Simulation summary

* Cu₄MgNb₂Te₈ (space group #119), temperature: 600, carriers: holes, doping: 19: DFT-r2SCAN mobility of holes at 600 K by AMSET along the second-best axis 42 cm²/(V s), share of polar phonons in the pure crystal's scattering of holes at 600 K 91 %, rate at which polar phonons scatter holes in the pure crystal at 600 K 61.6 per ps, mobility with 10¹⁹ holes per cm³ at 600 K by AMSET 19 cm²/(V s), conductivity with 10¹⁹ holes per cm³ at 600 K by AMSET 31 S/cm, peak power factor with holes at 600 K by AMSET along the best axis 24.4 μW/(cm K²)
* WMoI₄ (space group #36), temperature: 600, carriers: holes, doping: 19: DFT-r2SCAN mobility of holes at 600 K by AMSET along the second-best axis 0.0 cm²/(V s), share of polar phonons in the pure crystal's scattering of holes at 600 K 87 %, rate at which polar phonons scatter holes in the pure crystal at 600 K 184.7 per ps, mobility with 10¹⁹ holes per cm³ at 600 K by AMSET 0.0 cm²/(V s), conductivity with 10¹⁹ holes per cm³ at 600 K by AMSET 0.00 S/cm, peak power factor with holes at 600 K by AMSET along the best axis 0.9 μW/(cm K²)
* Rb₂GaAlSn₄ (space group #9), temperature: 600, bands: hse06, carriers: holes, doping: 19: AMSET without the carriers' screening of phonons (r2SCAN's bands fitted to HSE06's, with spin-orbit coupling) mobility of holes at 600 K by AMSET along the second-best axis 93 cm²/(V s), share of polar phonons in the pure crystal's scattering of holes at 600 K 76 %, rate at which polar phonons scatter holes in the pure crystal at 600 K 20.4 per ps, conductivity with 10¹⁹ holes per cm³ at 600 K by AMSET 279 S/cm, Seebeck coefficient with 10¹⁹ holes per cm³ at 600 K by AMSET 306 μV/K, peak power factor with holes at 600 K by AMSET along the best axis 76.6 μW/(cm K²)